Relaxed structures from a DFT study of a Ga vacancy near the interface of HfO2 on GaN(0001)

They can include metastable forms and reference structures, such as a clean host or a free molecule. Learned potentials proposed many of the starting structures, and made any amorphous part.

A periodic cell (Ga74H4Hf36N75O73, charge -1, net moment 2 μB), relaxed in r2SCAN:
262
Lattice="11.4785 0 0 -0.4415 11.47 0 0.3635 -0.1144 23.3649" pbc="T T T"
N 6.717 0.416 0.076
N 8.945 2.596 0.072
N 5.78 3.362 0.071
N 2.564 3.963 0.092
N 10.972 4.719 0.13
N 4.894 6.366 0.09
N 1.827 7.018 0.108
N 10.244 7.867 0.088
N 0.992 10.249 0.092
N 0.565 1.581 0.173
N 7 8.63 0.188
N 4.164 9.34 0.195
N 8.011 5.629 0.261
N 9.325 10.92 0.322
N 3.669 0.972 0.36
Ga 4.368 4.554 0.709
Ga 0.552 8.425 0.698
Ga 8.814 9.072 0.726
Ga 8.48 0.84 0.784
Ga 10.73 2.907 0.815
Ga 7.544 3.782 0.782
Ga 1.259 5.254 0.785
Ga 9.836 6.103 0.829
Ga 5.84 10.072 0.83
Ga 2.794 10.589 0.753
Ga 5.391 1.616 0.877
Ga 2.242 2.193 0.891
Ga 6.631 6.854 0.929
Ga 3.547 7.593 0.862
Ga -0.34 11.379 0.984
N 4.437 4.563 2.699
N 1.355 5.301 2.731
N 0.508 8.393 2.679
N 8.88 9.129 2.722
N 2.721 10.659 2.739
N 8.464 0.758 2.75
N 5.375 1.532 2.807
N 2.265 2.246 2.825
N 10.673 2.998 2.783
N 7.57 3.812 2.753
N 9.777 6.097 2.779
N 6.663 6.854 2.829
N 3.568 7.61 2.788
N 5.827 9.968 2.778
N -0.378 11.409 2.878
Ga 6.707 0.261 3.432
Ga 3.602 0.964 3.411
Ga 8.899 2.532 3.413
Ga 5.788 3.333 3.401
Ga 2.689 4.055 3.399
Ga 11.092 4.799 3.421
Ga 8.016 5.59 3.433
Ga 4.87 6.336 3.402
Ga 1.786 7.095 3.421
Ga 10.233 7.891 3.393
Ga 7.128 8.659 3.411
Ga 4.048 9.393 3.366
Ga 0.978 10.126 3.424
Ga 9.306 10.906 3.414
Ga 0.499 1.742 3.465
N 5.062 6.205 5.296
N 1.684 7.066 5.29
N 4.102 9.615 5.276
N 6.708 0.236 5.375
N 3.591 0.982 5.363
N 0.489 1.751 5.404
N 8.892 2.522 5.376
N 5.799 3.295 5.355
N 2.697 4.049 5.357
N 11.083 4.793 5.379
N 8.018 5.591 5.384
N 10.203 7.893 5.359
N 7.135 8.648 5.369
N 0.941 10.154 5.377
N 9.319 10.925 5.369
Ga 8.464 0.738 6.022
Ga 5.364 1.497 5.976
Ga 2.265 2.267 5.989
Ga 10.655 3.037 6.039
Ga 7.568 3.805 5.999
Ga 4.444 4.556 6.013
Ga 1.394 5.362 6.002
Ga 9.797 6.105 6.008
Ga 6.69 6.887 6.037
Ga 0.533 8.352 6.014
Ga 8.897 9.146 6.032
Ga 5.835 9.91 6.034
Ga 2.686 10.661 6.025
Ga 11.09 11.426 6.003
N 5.382 1.49 7.917
N 2.277 2.268 7.936
N 4.487 4.564 7.946
N 11.534 -0.021 7.96
N 8.467 0.722 7.977
N 10.668 3.041 8.015
N 7.583 3.796 7.954
N 1.379 5.328 7.98
N 9.778 6.099 7.979
N 6.684 6.873 7.984
N 0.482 8.38 7.982
N 8.889 9.154 7.992
N 5.81 9.913 7.968
N 2.712 10.678 7.959
N 3.592 7.63 8.12
Ga 3.615 0.997 8.545
Ga 5.802 3.274 8.539
Ga 6.688 0.214 8.596
Ga 0.531 1.746 8.602
Ga 8.891 2.504 8.59
Ga 2.723 4.055 8.554
Ga 11.102 4.848 8.636
Ga 8.004 5.594 8.589
Ga 4.883 6.376 8.585
Ga 1.857 7.13 8.573
Ga 10.203 7.879 8.647
Ga 4.037 9.376 8.589
Ga 0.94 10.168 8.573
Ga 9.352 10.924 8.648
Ga 7.123 8.659 8.654
N 6.702 0.205 10.544
N 3.641 1.012 10.472
N 5.814 3.25 10.468
N 2.763 4.037 10.496
N 7.982 5.584 10.543
N 0.932 10.195 10.514
N 0.563 1.761 10.583
N 8.892 2.481 10.566
N 4.896 6.338 10.594
N 1.778 7.111 10.628
N 10.178 7.881 10.615
N 7.114 8.678 10.61
N 4.037 9.44 10.581
N 9.376 10.932 10.617
N 11.101 4.852 10.658
Ga 2.369 2.27 11.134
Ga 10.672 3.029 11.079
Ga 7.546 3.783 11.056
Ga 4.529 4.528 11.131
Ga 1.465 5.282 11.142
Ga 3.566 7.656 11.147
Ga 0.464 8.442 11.13
Ga 2.707 10.718 11.091
Ga 8.442 0.668 11.176
Ga 5.394 1.491 11.168
Ga 6.667 6.889 11.155
Ga 11.578 -0.025 11.264
Ga 9.703 6.118 11.3
Ga 5.766 9.945 11.281
Ga 8.876 9.156 11.36
O 10.595 2.804 12.936
O 7.511 3.675 12.929
H 8.858 9.252 12.912
O 2.49 11.041 12.876
O 5.369 1.281 12.975
O 2.508 2.39 13.035
O 4.814 4.212 12.963
O 2.065 5.249 12.964
O 6.426 6.905 13.009
O 0.613 8.64 13.014
O 0.322 0.085 13.141
O 8.307 0.608 13.104
O 9.248 6.232 13.079
O 3.391 7.872 13.077
O 5.644 9.942 13.149
Hf 8.811 2.47 13.906
Hf 1.55 7.052 13.872
Hf 0.697 1.934 13.989
Hf 6.447 5.105 14.092
Hf 3.915 0.832 14.171
Hf 5.134 8.04 14.177
Hf 3.35 4.346 14.344
Hf 1.228 10.199 14.341
O 4.706 6.037 14.619
Hf 6.875 11.083 14.629
O 11.444 5.992 14.684
Hf 9.435 6.189 15.012
O 6.817 9.004 14.983
O 8.961 4.105 15.06
O 1.873 0.814 15.168
O 1.483 3.412 15.213
O 3.083 10.453 15.173
O 10.46 1.841 15.373
O 2.417 5.92 15.429
O 7.748 1.712 15.522
O 3.981 2.538 15.464
O 1.46 8.276 15.478
O 5.565 0.395 15.552
O 7.441 6.321 15.585
O 6.037 4.1 15.786
O 11.327 10.163 15.806
O 8.547 10.728 15.872
O 4.3 8.386 16.116
O 9.696 7.946 16.23
Hf 0.697 4.958 16.327
Hf 10.712 0.182 16.675
Hf 6.009 2.229 16.7
Hf 7.836 8.849 16.656
Hf 9.371 3.143 16.909
O 9.988 5.264 16.862
Hf 4.194 10.396 16.858
Hf 2.515 2.22 17.045
Hf 2.986 7.139 16.994
O 6.239 10.176 17.135
Hf -0.004 8.594 17.181
O 4.661 5.867 17.306
O 2.428 4.358 17.37
Hf 6.688 5.464 17.423
O 0.717 6.601 17.525
O 0.843 1.199 17.556
O 7.543 3.452 17.594
O 11.392 3.602 17.609
O 3.552 0.522 17.707
O 6.902 7.512 17.91
O 2.061 8.916 17.856
O 9.8 1.434 18.046
O 4.43 2.84 18.104
O 10.644 10.207 18.201
O 6.119 0.93 18.351
O 8.205 9.59 18.665
Hf 3.832 4.745 18.795
O 8.424 5.802 18.814
O 4.43 9.842 18.85
Hf 10.402 5.628 18.863
O 3.075 6.736 19.059
O 10.406 7.661 19.119
Hf 11.529 2.263 19.195
Hf 6.384 10.58 19.163
O 2.14 2.702 19.315
O 5.871 4.86 19.254
Hf 4.321 1.165 19.619
O 10.067 3.723 19.633
Hf 7.93 7.596 19.707
Hf 2.853 8.94 19.71
Hf 9.645 10.492 19.953
O 11.395 0.578 20.325
O 8.357 0.182 20.435
O 6.444 8.927 20.433
O 2.341 10.73 20.352
O 5.706 0.071 20.742
O 5.538 2.521 20.693
O 1.36 5.119 20.691
O 1.339 7.9 20.821
O 3.897 4.714 20.95
O 9.036 8.762 21.007
O 10.064 5.905 21.068
O 3.997 7.927 21.116
Hf 6.151 4.426 21.167
O 6.905 6.467 21.167
O 11.168 9.873 21.238
O 2.957 1.493 21.335
O 11.676 2.866 21.287
O 7.926 3.43 21.265
Hf 10.834 7.843 21.303
Hf 2.142 3.351 21.427
Hf 2.624 6.445 21.401
Hf 7.084 1.351 21.502
Hf 1.441 -0.048 21.623
Hf 9.987 3.929 21.672
Hf 5.782 8.026 22.051
H 8.278 5.751 22.634
H 3.991 0.966 22.707
H 9.788 10.807 22.675

A periodic cell (Ga74H4Hf36N75O73, charge +2, net moment 1 μB), relaxed in r2SCAN:
262
Lattice="11.4785 0 0 -0.4415 11.47 0 0.3635 -0.1144 23.3649" pbc="T T T"
N 6.697 0.36 0.108
N 8.935 2.557 0.08
N 5.779 3.296 0.079
N 2.55 3.913 0.098
N 10.966 4.683 0.135
N 1.799 6.985 0.083
N 10.223 7.842 0.094
N 0.993 10.216 0.126
N 0.544 1.535 0.187
N 6.98 8.62 0.226
N 4.146 9.317 0.224
N 8.005 5.594 0.268
N 4.88 6.343 0.263
N 9.316 10.892 0.332
N 3.653 0.916 0.406
Ga 4.349 4.475 0.628
Ga 0.529 8.395 0.69
Ga 8.805 9.053 0.715
Ga 8.466 0.802 0.78
Ga 10.72 2.867 0.806
Ga 7.541 3.741 0.765
Ga 1.25 5.223 0.762
Ga 9.835 6.074 0.813
Ga 3.481 7.602 0.828
Ga 2.781 10.541 0.807
Ga 5.379 1.561 0.89
Ga 2.222 2.143 0.882
Ga 6.669 6.846 0.903
Ga 5.805 10.034 0.881
Ga -0.352 11.336 0.99
N 4.418 4.469 2.7
N 1.34 5.261 2.722
N 0.491 8.358 2.684
N 8.859 9.105 2.724
N 8.445 0.721 2.759
N 5.364 1.488 2.829
N 2.257 2.188 2.832
N 10.659 2.96 2.78
N 7.561 3.782 2.754
N 9.758 6.069 2.776
N 3.518 7.571 2.811
N 2.746 10.576 2.841
Ga 4.847 6.273 2.921
N 6.652 6.824 2.869
N 5.773 9.913 2.868
N -0.386 11.369 2.89
Ga 6.698 0.226 3.437
Ga 3.596 0.913 3.422
Ga 8.891 2.496 3.402
Ga 5.797 3.279 3.373
Ga 2.652 4.001 3.358
Ga 11.07 4.761 3.393
Ga 8.013 5.548 3.415
Ga 1.737 7.046 3.438
Ga 10.212 7.867 3.374
Ga 7.124 8.644 3.41
Ga 0.962 10.087 3.434
Ga 9.297 10.882 3.407
Ga 0.483 1.704 3.45
Ga 4.032 9.286 3.499
N 5.801 3.301 5.34
N 2.672 4.021 5.326
N 1.668 7.05 5.307
N 10.17 7.885 5.347
N 6.694 0.215 5.385
N 3.604 0.909 5.383
N 0.478 1.739 5.395
N 8.873 2.517 5.372
N 11.055 4.769 5.359
N 7.972 5.589 5.378
N 7.139 8.675 5.372
N 0.94 10.138 5.388
N 9.318 10.934 5.368
N 4.051 9.178 5.637
Ga 8.464 0.739 6.03
Ga 5.364 1.456 5.989
Ga 2.242 2.196 5.981
Ga 10.644 3.022 6.035
Ga 7.577 3.796 6.013
Ga 1.355 5.349 5.969
Ga 9.816 6.099 5.999
Ga 0.501 8.338 5.981
Ga 8.933 9.179 6.039
Ga 11.09 11.42 6.005
Ga 4.367 4.276 6.053
Ga 6.926 6.981 6.12
Ga 5.855 9.926 6.073
Ga 2.679 10.599 6.068
N 4.101 7.883 6.285
N 3.727 7.809 7.692
N 5.392 1.535 7.918
N 2.288 2.303 7.917
N 4.498 4.629 7.891
N 1.402 5.365 7.94
N 0.492 8.423 7.948
N 11.544 0.01 7.956
N 8.487 0.756 7.978
N 10.686 3.072 8.006
N 7.601 3.824 7.951
N 9.792 6.124 7.963
N 6.724 6.912 7.99
N 8.913 9.183 7.992
N 5.857 9.972 7.994
N 2.716 10.728 7.986
Ga 2.71 4.083 8.547
Ga 4.93 6.425 8.527
Ga 1.844 7.174 8.464
Ga 6.723 0.28 8.625
Ga 3.622 1.052 8.562
Ga 0.539 1.775 8.61
Ga 8.918 2.53 8.604
Ga 5.838 3.306 8.55
Ga 11.115 4.874 8.636
Ga 8.045 5.599 8.616
Ga 4.087 9.529 8.616
Ga 0.936 10.21 8.581
Ga 10.219 7.901 8.652
Ga 7.167 8.727 8.695
Ga 9.37 10.959 8.665
N 3.655 1.055 10.474
N 5.826 3.303 10.455
N 2.78 4.073 10.463
N 7.994 5.617 10.544
N 4.887 6.411 10.482
N 1.853 7.165 10.468
N 4.05 9.458 10.543
N 0.946 10.232 10.504
N 6.711 0.251 10.556
N 0.579 1.797 10.576
N 8.908 2.517 10.565
N 11.123 4.895 10.642
N 10.209 7.905 10.606
N 7.14 8.718 10.622
N 9.39 10.963 10.621
Ga 2.377 2.311 11.146
Ga 10.692 3.066 11.091
Ga 7.564 3.813 11.074
Ga 4.535 4.582 11.099
Ga 1.492 5.34 11.094
Ga 6.679 6.928 11.141
Ga 0.505 8.468 11.092
Ga 2.714 10.759 11.086
Ga 8.459 0.702 11.198
Ga 5.403 1.542 11.182
Ga 3.578 7.698 11.177
Ga 11.592 0.009 11.272
Ga 9.721 6.151 11.315
Ga 5.787 9.986 11.296
Ga 8.915 9.187 11.379
O 10.599 2.823 12.934
O 7.511 3.69 12.93
O 4.802 4.27 12.913
O 2.06 5.315 12.908
H 8.899 9.264 12.926
O 2.507 11.07 12.86
O 5.374 1.338 12.977
O 2.5 2.45 13.027
O 6.386 6.917 12.964
O 3.392 7.884 13.048
O 0.656 8.635 12.967
O 0.338 0.103 13.136
O 8.312 0.625 13.109
O 9.246 6.255 13.078
O 5.623 9.964 13.14
Hf 8.817 2.486 13.92
Hf 1.524 7.059 13.901
Hf 0.692 1.955 14.004
Hf 6.441 5.126 14.085
Hf 3.932 0.851 14.176
Hf 5.127 8.059 14.181
Hf 3.336 4.358 14.311
Hf 1.241 10.218 14.331
O 4.7 6.05 14.61
Hf 6.884 11.103 14.648
O 11.438 6 14.689
Hf 9.43 6.199 15.021
O 6.814 9.019 14.965
O 8.965 4.118 15.068
O 3.098 10.453 15.149
O 1.904 0.832 15.151
O 1.479 3.437 15.206
O 10.466 1.849 15.37
O 3.981 2.573 15.438
O 2.417 5.917 15.428
O 5.565 0.414 15.55
O 7.762 1.716 15.532
O 1.456 8.3 15.476
O 7.429 6.348 15.562
O 6.051 4.112 15.769
O -0.136 10.187 15.798
O 8.55 10.731 15.872
O 4.296 8.387 16.109
O 9.697 7.959 16.225
Hf 0.69 4.969 16.345
Hf 7.831 8.851 16.647
Hf 10.704 0.183 16.68
Hf 6.011 2.242 16.704
Hf 4.192 10.4 16.849
Hf 9.366 3.146 16.919
O 9.971 5.281 16.877
Hf 2.526 2.222 17.024
Hf 2.985 7.144 16.998
O 6.239 10.188 17.12
Hf -0.002 8.61 17.169
O 4.649 5.865 17.302
O 2.403 4.355 17.394
Hf 6.684 5.471 17.403
O 0.844 1.216 17.536
O 0.719 6.624 17.521
O 7.537 3.458 17.595
O 11.38 3.619 17.627
O 3.551 0.524 17.685
O 6.904 7.509 17.901
O 2.069 8.926 17.852
O 9.806 1.437 18.053
O 4.435 2.851 18.077
O 10.635 10.205 18.201
O 6.103 0.934 18.355
O 8.192 9.584 18.667
Hf 3.822 4.742 18.788
O 4.43 9.843 18.843
Hf 10.385 5.611 18.882
O 8.401 5.782 18.853
O 3.082 6.746 19.072
O 10.352 7.643 19.142
Hf 11.538 2.25 19.186
O 5.87 4.857 19.225
Hf 6.375 10.594 19.153
O 2.203 2.632 19.321
Hf 4.287 1.165 19.606
O 10.063 3.695 19.642
Hf 7.921 7.598 19.698
Hf 2.849 8.961 19.705
Hf 9.629 10.489 19.959
O 11.388 0.57 20.321
O 2.313 10.746 20.328
O 8.339 0.176 20.443
O 6.432 8.94 20.441
O 1.372 5.076 20.601
O 5.681 0.063 20.745
O 5.523 2.513 20.68
O 1.304 7.902 20.787
O 3.909 4.725 20.962
O 9.008 8.76 21.024
Hf 6.176 4.398 21.098
O 10.079 5.872 21.095
O 3.973 7.929 21.148
O 6.858 6.471 21.2
O 0.23 2.849 21.287
O 7.929 3.404 21.271
Hf 2.578 6.441 21.331
Hf 10.805 7.84 21.295
O 11.144 9.872 21.266
O 2.96 1.467 21.387
Hf 2.174 3.329 21.398
Hf 7.052 1.323 21.513
Hf 1.422 -0.048 21.625
Hf 9.996 3.894 21.664
Hf 5.77 8.041 22.026
H 8.278 5.705 22.637
H 3.976 0.879 22.748
H 9.789 10.78 22.686

A periodic cell (Ga74H4Hf36N75O73, charge +2, net moment 1 μB), relaxed in r2SCAN:
262
Lattice="11.4785 0 0 -0.4415 11.47 0 0.3635 -0.1144 23.3649" pbc="T T T"
N 6.715 0.42 0.068
N 8.944 2.598 0.081
N 5.776 3.369 0.069
N 2.559 3.966 0.095
N 10.963 4.715 0.137
N 4.895 6.366 0.101
N 1.809 7.013 0.093
N 10.236 7.864 0.085
N 0.971 10.254 0.106
N 0.55 1.573 0.186
N 6.974 8.622 0.162
N 8.001 5.632 0.263
N 9.306 10.917 0.309
N 3.654 0.986 0.374
N 4.087 9.367 0.366
Ga 4.361 4.545 0.693
Ga 0.539 8.424 0.674
Ga 8.812 9.068 0.694
Ga 8.483 0.851 0.775
Ga 10.724 2.906 0.815
Ga 7.543 3.781 0.774
Ga 1.244 5.25 0.755
Ga 9.828 6.099 0.815
Ga 3.512 7.523 0.829
Ga 5.89 10.106 0.769
Ga 2.696 10.665 0.832
Ga 5.382 1.628 0.858
Ga 2.221 2.211 0.887
Ga 6.624 6.841 0.937
Ga -0.371 11.38 0.984
N 8.45 0.757 2.741
N 7.562 3.814 2.748
N 4.427 4.564 2.697
N 1.343 5.306 2.727
N 0.492 8.398 2.679
N 8.86 9.133 2.701
N 5.798 9.966 2.727
N 5.362 1.537 2.794
N 2.249 2.256 2.827
N 10.663 2.998 2.785
N 9.767 6.099 2.772
N 6.656 6.856 2.831
N 3.559 7.615 2.788
N 2.695 10.675 2.784
N 11.081 11.409 2.881
Ga 1.766 7.096 3.332
Ga 6.693 0.271 3.404
Ga 3.594 0.994 3.413
Ga 8.888 2.532 3.404
Ga 5.785 3.333 3.385
Ga 2.679 4.057 3.387
Ga 11.074 4.796 3.399
Ga 8.013 5.583 3.421
Ga 4.872 6.325 3.374
Ga 10.206 7.892 3.366
Ga 7.116 8.661 3.388
Ga 4.034 9.408 3.351
Ga 0.943 10.132 3.433
Ga 9.287 10.908 3.405
Ga 0.486 1.744 3.461
N 5.797 3.299 5.343
N 5.069 6.194 5.288
N 1.565 7.042 5.266
N 10.198 7.887 5.344
N 7.127 8.653 5.35
N 4.097 9.62 5.275
N 6.697 0.236 5.35
N 3.59 0.99 5.362
N 0.485 1.757 5.401
N 8.887 2.526 5.367
N 2.693 4.054 5.354
N 11.079 4.809 5.368
N 8.013 5.59 5.375
N 0.932 10.159 5.385
N 9.312 10.926 5.361
Ga 11.513 -0.027 6.008
Ga 8.459 0.741 6.014
Ga 5.364 1.5 5.973
Ga 2.255 2.263 5.993
Ga 10.645 3.034 6.038
Ga 7.566 3.803 5.998
Ga 4.446 4.528 6.013
Ga 1.366 5.284 6.034
Ga 9.781 6.104 6.014
Ga 6.712 6.891 6.028
Ga 0.457 8.413 6.047
Ga 8.886 9.158 6.027
Ga 5.847 9.924 6.027
Ga 2.672 10.689 6.024
N 5.379 1.489 7.908
N 2.271 2.273 7.933
N 7.579 3.798 7.946
N 4.479 4.561 7.94
N 11.529 -0.018 7.957
N 8.463 0.723 7.964
N 10.665 3.045 8.006
N 1.374 5.326 7.983
N 9.776 6.103 7.976
N 6.68 6.878 7.971
N 0.474 8.386 7.987
N 8.883 9.156 7.981
N 5.806 9.914 7.956
N 2.703 10.681 7.952
N 3.575 7.627 8.235
Ga 5.808 3.264 8.544
Ga 6.693 0.225 8.598
Ga 3.613 1.012 8.551
Ga 0.524 1.75 8.611
Ga 8.888 2.504 8.591
Ga 2.721 4.045 8.576
Ga 8.007 5.588 8.592
Ga 4.94 6.316 8.611
Ga 1.76 7.104 8.642
Ga 4.051 9.461 8.616
Ga 0.927 10.186 8.592
Ga 11.083 4.839 8.655
Ga 10.178 7.882 8.664
Ga 7.125 8.664 8.659
Ga 9.346 10.929 8.653
N 6.697 0.204 10.536
N 3.641 1.012 10.469
N 5.811 3.254 10.464
N 2.76 4.038 10.503
N 7.977 5.587 10.536
N 0.928 10.198 10.518
N 0.562 1.765 10.579
N 8.892 2.483 10.556
N 4.883 6.35 10.576
N 1.781 7.114 10.619
N 10.178 7.882 10.618
N 7.112 8.681 10.602
N 4.027 9.427 10.566
N 9.374 10.934 10.613
N 11.102 4.856 10.66
Ga 2.365 2.266 11.147
Ga 10.669 3.027 11.09
Ga 7.546 3.782 11.059
Ga 4.525 4.521 11.145
Ga 2.699 10.726 11.098
Ga 8.44 0.672 11.177
Ga 5.395 1.493 11.175
Ga 1.463 5.271 11.173
Ga 6.675 6.895 11.16
Ga 3.562 7.657 11.198
Ga 0.454 8.454 11.151
Ga 11.571 -0.016 11.276
Ga 9.699 6.117 11.309
Ga 5.772 9.947 11.285
Ga 8.874 9.163 11.367
O 10.603 2.809 12.94
O 7.517 3.672 12.921
H 8.853 9.25 12.915
O 2.499 11.044 12.873
O 5.38 1.281 12.975
O 2.508 2.398 13.034
O 4.822 4.223 12.961
O 2.081 5.273 12.972
O 6.413 6.895 12.994
O 0.628 8.635 13.016
O 0.33 0.098 13.143
O 8.313 0.614 13.092
O 9.245 6.227 13.078
O 3.396 7.871 13.081
O 5.627 9.935 13.134
Hf 8.817 2.472 13.911
Hf 1.553 7.059 13.911
Hf 0.707 1.949 14.002
Hf 6.477 5.102 14.099
Hf 3.927 0.833 14.177
Hf 5.142 8.035 14.19
Hf 1.231 10.213 14.345
Hf 3.378 4.359 14.364
O 4.726 6.033 14.63
Hf 6.879 11.095 14.618
O 11.459 5.988 14.686
Hf 9.449 6.189 15.014
O 6.821 9.011 14.958
O 8.932 4.112 15.065
O 1.89 0.818 15.166
O 1.503 3.421 15.231
O 3.09 10.445 15.165
O 10.464 1.862 15.385
O 7.744 1.696 15.505
O 3.996 2.542 15.461
O 2.44 5.941 15.453
O 1.451 8.293 15.502
O 5.569 0.385 15.554
O 7.451 6.335 15.573
O 6.043 4.103 15.792
O -0.149 10.177 15.803
O 8.551 10.732 15.862
O 4.297 8.373 16.124
O 9.719 7.947 16.224
Hf 0.721 4.971 16.339
Hf 7.852 8.845 16.622
Hf 10.709 0.187 16.677
Hf 6.026 2.219 16.702
O 10.017 5.263 16.847
Hf 9.391 3.152 16.911
Hf 4.199 10.388 16.85
Hf 2.532 2.22 17.043
Hf 3.009 7.136 17.045
O 6.246 10.152 17.128
Hf 0.017 8.605 17.168
O 4.675 5.878 17.339
O 2.451 4.375 17.388
Hf 6.712 5.453 17.414
O 0.848 1.219 17.548
O 7.558 3.432 17.584
O 0.742 6.605 17.563
O 3.552 0.51 17.697
O 11.412 3.642 17.653
O 6.944 7.495 17.886
O 2.09 8.907 17.889
O 9.814 1.442 18.05
O 4.44 2.819 18.103
O 10.679 10.21 18.203
O 6.122 0.91 18.357
O 8.241 9.574 18.638
Hf 3.873 4.706 18.795
O 8.453 5.76 18.793
Hf 10.439 5.591 18.863
O 4.438 9.864 18.857
O 10.353 7.637 19.13
Hf 6.408 10.557 19.139
Hf 11.539 2.257 19.192
O 5.905 4.816 19.24
O 3.164 6.77 19.165
O 2.165 2.691 19.323
Hf 4.315 1.1 19.613
O 10.069 3.701 19.643
Hf 8.023 7.583 19.632
Hf 2.875 8.986 19.744
Hf 9.665 10.477 19.946
O 11.384 0.583 20.341
O 2.34 10.785 20.327
O 8.368 0.149 20.415
O 6.476 8.867 20.37
O 5.719 0.021 20.748
O 5.539 2.475 20.69
O 1.364 5.133 20.681
O 1.344 7.913 20.806
O 3.918 4.707 20.951
O 9.044 8.761 21.019
Hf 6.177 4.348 21.139
O 10.079 5.886 21.074
O 6.953 6.415 21.137
O 11.189 9.868 21.238
O 0.226 2.868 21.293
O 7.942 3.374 21.26
Hf 2.648 6.454 21.33
Hf 10.841 7.835 21.29
O 3.997 8.076 21.304
O 2.961 1.493 21.369
Hf 2.169 3.355 21.399
Hf 7.098 1.307 21.468
Hf 1.423 -0.018 21.618
Hf 9.999 3.913 21.665
Hf 5.909 7.908 21.963
H 8.277 5.743 22.632
H 3.952 0.968 22.718
H 9.779 10.814 22.662
